DFT results

When Mo substituting for Ta (site 2 of 2) in SrTa4O11 (P6322) (1 in 8) is calculated with DFT (PBEsol), the net μ_spin per cell is 1 μB and the largest atomic spin magnetic moment is 0.561 μB.